Computed values

C on O's site next to Cl on O's site in monoclinic ZrO2 [P21/c] (charge 0, spin 1/2, on the O site with 4 Zr at a mean 2.21 Å and the O site with 3 Zr at a mean 2.09 Å, about C1 symmetry, nucleus: Zr with 6 O at 2.09 to 2.23 Å, 1 C at 2.27 Å and 1 Cl at 3.24 Å, 2.27 Å from the atom with the most spin) was studied in HSE (remark: this charge is never the stable one; the isotropic part is numerically unsure by about 3 MHz; the isotropic part lacks core polarization), where its ⁹¹Zr hyperfine interaction tensor eigenvalue closest to zero equals 5.33 MHz, its intermediate-magnitude principal value of the ⁹¹Zr hyperfine tensor equals 8.86 MHz and its ⁹¹Zr hyperfine interaction tensor eigenvalue of greatest magnitude equals 9.26 MHz.
A pair made of fluorine replacing oxygen and fluorine replacing oxygen in ordered Hf₀.₅Zr₀.₅O₂ [Pc, no. 7] (polar orthorhombic phase, Hf and Zr in alternate (001) planes, charge -1, spin 1/2, on the O site with 1 Hf and 2 Zr at a mean 2.11 Å and the O site with 1 Hf and 2 Zr at a mean 2.11 Å, about C1 symmetry, nucleus: Zr with 5 O at 2.17 to 2.80 Å and 2 F at 2.20 to 2.32 Å, with the most spin) was studied in HSE (remark: hardly checked against measurements for such a metal; this charge is never the stable one; much of the isotropic part may be the PAW potential's error; the isotropic part is numerically unsure by about 3 MHz; the orbital term is left out, and may be large; the isotropic part lacks core polarization), where its ⁹¹Zr hyperfine interaction tensor eigenvalue closest to zero equals 13.9 MHz, its intermediate-magnitude principal value of the ⁹¹Zr hyperfine tensor equals -21.3 MHz and its ⁹¹Zr hyperfine interaction tensor eigenvalue of greatest magnitude equals 22.9 MHz.
Within HSE, Al on Si's site in ZrSiO4 [I41/amd] (charge +1, spin 1, about C2 symmetry, nucleus: Zr with 8 O at 2.06 to 2.30 Å, 2.22 Å from the atom with the most spin, mean of 2 alike) (remark: a lower, rearranged state exists; the isotropic part is numerically unsure by about 3 MHz; the isotropic part lacks core polarization) is found to have a ⁹¹Zr hyperfine interaction tensor eigenvalue closest to zero of 3.86 MHz, an intermediate-magnitude principal value of the ⁹¹Zr hyperfine tensor of 4.01 MHz and a ⁹¹Zr hyperfine interaction tensor eigenvalue of greatest magnitude of 4.67 MHz.